When the reaction O-H* + SnMe(NMe2)3 → O-SnMe(NMe2)2* + HNMe2 (first ligand exchange) on hydroxylated α-Al2O3(0001) surface bearing 15.3 bridging OH per nm² (1.37 nm² cell) is calculated with rev-vdW-DF2//r2SCAN+rVV10 (remark: r2SCAN+rVV10 missed its lab check on barriers; includes a rearrangement after desorption), the overall ΔE‡ including the desorption step (greatest rise from any state to any that follows it) is 0.70 eV.
We ran RPBE on rescaled rev-vdW-DF2 geometries on fluorine ingress at the Al/Co-terminated (110) face of CoAl (the most weakly bound atom of an adsorbed layer of 4.4 F atoms/nm² (3 per cell), with the others left on the surface, from its most stable site on the surface to that up to 2.15 Å deep) (remark: not checked against measurements) and found that its overall classical barrier height (ZPE excluded) is 4.56 eV.
When outward fluorine transport at the (10-10)-oriented ruthenium surface (1.4 F atoms/nm², from its most stable site 2.15 to 4.3 Å deep to that up to 2.15 Å deep) is calculated with rev-vdW-DF2 (remark: not checked against measurements), the overall classical barrier height (ZPE excluded) is 0.90 eV, the barrier zero-point correction ΔZPE is -0.01 eV and the pre-exponential factor k0 of the rate coefficient at 300 °C is 5.2e+12 s⁻¹.
When the etch step *Ge + *OH + HCl(g) → *Ge-Cl + H2O(g) (HCl turning OH into H2O; once the site has reacted with 1 HCl) on bare (110)-oriented rutile GeO2 surface (1.07 nm² cell) is calculated with rev-vdW-DF2//r2SCAN+rVV10 (remark: not checked against measurements; a better way to the gas may need less; sensitive to the slab's thickness), the effective activation energy Ea,eff (largest rise from any state to any subsequent state, desorption included) is 2.01 eV.
When near-surface diffusion of F away from the bulk in Si/Ti-terminated Ti5Si3(0001) (the most weakly bound atom of an adsorbed layer of 4.2 F atoms/nm² (2 per cell), with the others left on the surface, from its most stable site up to 2.15 Å deep to that on the surface) is calculated with BEEF-vdW on rescaled rev-vdW-DF2 geometries (remark: not checked against measurements; run without spin, though it may be magnetic; the saddle leads to a state with another adatom moved), the overall classical barrier height (ZPE excluded) is 0.78 eV.
We ran HSE06-D3(BJ)//r2SCAN+rVV10 on the ligand transfer F* + Sn(acac)2 → acac* + SnF(acac), which hands acac to a top Hf atom (originally bonded to 6 F) on amorphous HfOF2 (1.39 nm² cell) (remark: r2SCAN+rVV10 missed its lab check on barriers; a lower path may exist; a more strongly bound state lies off this path; one site of one small amorphous model) and found that its Ea,overall (largest rise from any state to a later one, incl. desorption) is 0.85 eV.
We ran RPBE//r2SCAN+rVV10 on the etch step *TiCl2 + *O + HF(g) + H2O(g) → *TiCl2-F + *O-H + H2O(g), where F is shared with Ti (HF splitting its H-F bond over TiCl2 and O, with H2O as the proton's relay) on rutile TiO2(110) after chlorination to a terminal Cl density of 2.6/nm² and a bridging Cl density of 2.6/nm² (at a site where one Ti atom starts bonded to O at 1.83, O at 1.84, O at 1.96, O at 2.01, Cl at 2.47, Cl at 2.50 Å, 1.15 nm² cell) (remark: not checked against measurements; a barrierless path may exist; a higher saddle may lie on the way; includes the strain of a crowded layer; other bonds change too; sensitive to the slab's thickness; the barrier may be largely the molecule's release from another site; the saddle covers only a later part of the step) and found that its Ea,overall (largest rise from any state to a later one, incl. desorption) is 0.88 eV.
We ran RPBE on rescaled rev-vdW-DF2 geometries on S diffusion into the W(100) surface (1.2 S atoms/nm², from its most stable site on the surface to that 2.15 to 4.3 Å deep) (remark: not checked against measurements; the saddle leads to a state with a displaced host atom) and found that its overall classical barrier height (ZPE excluded) is 6.49 eV.